DFT results

In2Ga3BN6 [Pmm2, orthorhombic] / HSE06 hybrid DFT / formation energy -0.17 eV/atom